Computed values

Calculations on surface oxygen on a monolayer Pt film on Ru(0001) after 3 × 10⁻⁶ Torr·s of O2 at 350 K with kinetic Monte Carlo on the mean of r2SCAN and BEEF-vdW yield a surface coverage of O atoms of 0.00 ML.
With kinetic Monte Carlo on BEEF-vdW (VASP), we obtain for surface oxygen on a monolayer Rh film on Ir(111) after 10 × 10⁻⁶ Torr·s of O2 at 450 K a surface coverage of O atoms of 0.46 ML.
With kinetic Monte Carlo on BEEF-vdW (VASP), we obtain for oxygen on Rh(111), after 30 L of O2 at 200 K a surface coverage of O atoms of 0.36 ML.
With kinetic Monte Carlo on r2SCAN (VASP), we obtain for the O/V(110) system after a total O2 exposure of 300 L at T = 250 K a surface coverage of O atoms of 0.99 ML.
With kinetic Monte Carlo on the mean of r2SCAN and BEEF-vdW, we obtain for oxygen on a monolayer of Pt on Ir(111), after 1000 L of O2 at 400 K a surface coverage of O atoms of 0.00 ML.
Calculations on the O/Pd(111) system after a total O2 exposure of 1 L at T = 450 K with kinetic Monte Carlo on the mean of r2SCAN and BEEF-vdW yield a surface coverage of O atoms of 0.01 ML.
Calculations on surface oxygen on a monolayer Mo film on W(110) after 30 × 10⁻⁶ Torr·s of O2 at 400 K with kinetic Monte Carlo on the mean of r2SCAN and BEEF-vdW yield a surface coverage of O atoms of 0.79 ML.
Calculations on the O/Ti(0001) system after a total O2 exposure of 100 L at T = 300 K with kinetic Monte Carlo on the mean of r2SCAN and BEEF-vdW (remark: a bulk oxide is more stable) yield a surface coverage of O atoms of 0.99 ML.
Calculations on the oxygen adlayer formed by 30 langmuirs of O2 at 400 K on Ru(0001) strained by +2% with kinetic Monte Carlo on PET-MAD (a learned potential) yield a surface coverage of O atoms of 0.85 ML.
Calculations on the O/Nb(110) system after a total O2 exposure of 300 L at T = 600 K with kinetic Monte Carlo on PET-MAD (a learned potential) yield a surface coverage of O atoms of 0.96 ML.
With kinetic Monte Carlo on the mean of r2SCAN and BEEF-vdW, we obtain for surface oxygen on a monolayer Pd film on Pt(111) after 10 × 10⁻⁶ Torr·s of O2 at 450 K (remark: a saddle wasn't confirmed) a surface coverage of O atoms of 0.01 ML.
Calculations on the oxygen adlayer formed by 1000 langmuirs of O2 at 280 K on Pt(111) strained by +2% with kinetic Monte Carlo on r2SCAN (VASP) yield a surface coverage of O atoms of 0.24 ML.
Calculations on the O/Zr(0001) system after a total O2 exposure of 116 L at T = 400 K with kinetic Monte Carlo on r2SCAN (VASP) yield a surface coverage of O atoms of 0.82 ML.
Calculations on the O/Ir(111) system after a total O2 exposure of 1 L at T = 450 K with kinetic Monte Carlo on r2SCAN (our DFT code, runs: 64) yield a surface coverage of O atoms of 0.03 ML.
With kinetic Monte Carlo on the mean of r2SCAN and BEEF-vdW, we obtain for oxygen on a monolayer of Pd on Ru(0001), after 10 L of O2 at 450 K a surface coverage of O atoms of 0.00 ML.
Calculations on surface oxygen on a monolayer Rh film on Pt(111) after 30 × 10⁻⁶ Torr·s of O2 at 200 K with kinetic Monte Carlo on the mean of r2SCAN and BEEF-vdW yield a surface coverage of O atoms of 0.70 ML.